When FeNi₆Pd₂ (#12) is calculated with MACE-MPA-0 (machine-learned potential), the bulk modulus is 192 GPa. When the (110) face of AgCu₂Pt (#123) (film 3.9 angstroms in thickness) is calculated with GGA-PBEsol, the theoretical band gap is 0.00 eV.